Calculated properties

## monoclinic ZrO2 in P21/c, Al on Zr's site next to a vacancy of O, charge +2, spin 1/2, on the O site with 3 Zr at a mean 2.09 Å, about C1 symmetry, nucleus: Zr with 7 O at 2.04 to 2.30 Å, 4.35 Å from the atom with the most spin
HSE results
remark: the isotropic part is numerically unsure by about 3 MHz; the isotropic part lacks core polarization
isotropic ⁹¹Zr hyperfine coupling a: -5.49 MHz